Calculations on the (021) surface plane of KBaCu2Sb2 [Pnnm, no. 58] with r2SCAN+rVV10 yield a surface energy γ of 0.8 J m-2. With DFT-r2SCAN, we obtain for the (101) surface plane of CaAlSi [Pnma, no. 62] a surface energy γ of 0.7 J m-2. Calculations on the (10-14) surface plane of SrCaS2 [R-3m, no. 166] with DFT-r2SCAN yield a surface energy γ of 0.5 J m-2. Calculations on the (211) surface plane of CsAlSi16 [Fd-3m, no. 227] with DFT-r2SCAN yield a surface energy γ of 1.1 J m-2. Calculations on the (203) surface plane of Ag2MgTe2 [P42/nmc, no. 137] with r2SCAN+rVV10 (remark: perhaps lowered by a distortion) yield a surface energy γ of 0.3 J m-2. Calculations on the (21-31) surface plane of K2Ba6Cd7Sn9Ge30 [R3, no. 146] with r2SCAN+rVV10 (remark: may be polar) yield a surface energy γ of 0.8 J m-2. Calculations on the (10-12) surface plane of LuScVMoC4 [P-6m2, no. 187] with DFT-PBEsol yield a surface energy γ of 2.3 J m-2. With DFT-r2SCAN, we obtain for the (10-11) surface of C40 NbSi2 [P6222] a surface energy γ of 1.9 J m-2.